Within GGA-PBEsol, Si diffusion along the (11-23)[1-100] symmetric tilt grain boundary in hcp Ru (remark: the same calculation in r2SCAN missed its lab check) is found to have an energy of substitutional Si relative to the lowest-energy Si configuration there of 0.00 eV, a relative stability of the Si_Ru–V_Ru pair (energy above the most stable Si state there) of 1.46 eV and a relative stability of the Si interstitial/interstitialcy (energy above the lowest-energy Si state there) of 0.77 eV.